Computed values

Mg7CdSi4 (P-43m, #215); DFT-HSE06 (remark: doubtful: it includes the strain energy of another functional's geometry); mixing enthalpy with respect to Fm-3m Mg2Si and Fm-3m Cd2Si: -6.532 meV per atom